Computed values

compound & space group & system & theory & remark & result \\
\hline
isolated C⁰–Au⁰ atom pair & - & lowest state found, E_int/Vnn, with Vnn the nuclear repulsion energy & scalar-relativistic r2SCAN & not checked against measurements & φ(r = 0.5 Å) 0.0547; φ(r = 0.6 Å) 0.0368; φ(r = 0.7 Å) 0.0243; φ(r = 0.8 Å) 0.0159; φ(r = 0.9 Å) 0.0103; φ(r = 1 Å) 0.00664 \\
rupture of the Si–Si bond in SiH(SiH3)2-SiH3 (a cluster representing silicon) by hydrolysis in aqueous medium with H3PO4 as promoter & - & 3 additional explicit H₂O, etchant at 1 mol L⁻¹, associative reaction path & ωB97M-V/SMD//B3LYP-D4 & this method missed its lab check & Δ‡G at 25 °C (greatest increase from the reactants or any preceding local minimum) 161.7 kJ/mol; common logarithm of the transition-state theory (TST) rate per bond per second in 1 molar etchant at 25 °C -15.5; decimal logarithm of the second-order Eyring rate coefficient per bond in dm³ mol⁻¹ s⁻¹ at 25 °C and infinite dilution -15.5 \\
gallium arsenide (GaAs) & F-43m & extrinsic stacking fault on (111), repeat distance 52 Å & r2SCAN & not checked against measurements; a shift away from the gap comes only from the repetition & calculated decrease in band gap 0.009 eV; ΔE_VBM (E_VBM minus that of the perfect crystal) 0.020 eV; ΔEc relative to the perfect crystal (positive = higher in energy) 0.011 eV \\
initially bare amorphous InGaZnO4, after replacing 3.4 O per nm² by S & - & reaction O(surface) + 1/2 S2(g) → S(surface) + 1/2 O2(g), 1.16 nm² cell & RPBE//r2SCAN+rVV10 & not checked against measurements; one patch of a glass that a learned potential made & mean energy of reaction for building up this coverage from zero 0.49 eV \\
interstitial H near the interface of amorphous Al2O3 on amorphous InGa3Zn2O8 & - & 5.5 Å into the amorphous InGa3Zn2O8 from interface 2, bonded to 1 O at charge +1, bonded to 2 Ga at charge -1 & HSE06 & one site in one model & spin-only total magnetic moment of the supercell, charge state 0 1 μB; net atomic charge on the H atom from IAO population analysis, charge state 0 0.08 e; maximum Hirshfeld spin moment on a single atom (H), charge state 0 0.59 μB \\
reaction MoO2(acac)2* → MoO2(acac)* + acac* on Mo(321) & - & acac: acetylacetonate & harmonic transition-state theory on rev-vdW-DF2 & this method missed its lab check on barriers; the barrier may be far too high, as the path may not begin at the reactant's lowest pose; the saddle is mainly another motion than the bond's breaking & log₁₀ of the forward rate constant kf (s⁻¹) at 200 °C -1.8; log₁₀ of the forward rate constant kf (s⁻¹) at 300 °C 0.7; log₁₀ of the forward rate constant kf (s⁻¹) at 400 °C 2.5; log10 of the reverse rate constant in s⁻¹ at 300 °C, per site at unit coverages -18.7; log10 of the probability of reaction per surface impingement from the gas at 300 °C 0.0 \\
AlH(N(CH3)3) adsorbed on the W(110) surface & - & - & rev-vdW-DF2 & this method missed its lab check & formation energy relative to Al(s), CH4(g), NH3(g) and H2(g) -0.07 eV \\
m-HfO2(001)/a-SiO2 heterostructure & - & Hf atom (bonded to 6 O at 1.95 to 2.23 Å and 1 H at 2.43 Å; bonded to the added H; 1.1 Å into the monoclinic HfO2 from the interface) at interstitial H (charge -1; 0.8 Å into the amorphous SiO2 from the interface) in a stack & PBEsol ΔSCF on HSE06 geometries & atoms' shifts narrowly missed their lab check; one small model of the interface; the frozen core made Hf's shifts 21% too large in test molecules & ΔBE of Hf 4f (reference: mean line inside monoclinic HfO2, defect absent) -0.65 eV; Hf 4f core-level shift in the initial-state approximation, referenced to the average over interior sites of defect-free m-HfO2 -0.77 eV; final-state contribution to the Hf 4f core-level shift relative to the average line inside defect-free monoclinic HfO2 0.12 eV \\